Computed values

We ran r2SCAN+rVV10 on orthorhombic B2P2N2Br4Cl6 [Cmce, No. 64] and found that its Vzz at the N nucleus is -5.44 ×10²¹ V/m², its η of the EFG at N is 0.90, its magnitude of the N quadrupole coupling constant is 2.69 MHz, its highest N NQR frequency is 2.62 MHz, its Vzz at the Br nucleus is 44.4 ×10²¹ V/m² and its η of the EFG at Br is 0.07.